With r2SCAN on r2SCAN+rVV10 geometries, we obtain for a free-standing (101) slab of tetragonal (P42/nmc) ZrO2 with 6 cation layers (indexed on a 3.6 × 3.6 × 5.2 Å cell, bare, doped with 1 Mg for Zr and 1 O vacancy per 45 Å² cell, dopants in the second cation layer) (remark: not checked against measurements) a Mg dopant solution energy vs. rock-salt MgO taken in and monoclinic ZrO2 expelled of 0.208 eV per Mg and a change in vacuum-level offset upon doping (face nearer the dopants minus far face) of -0.96 eV.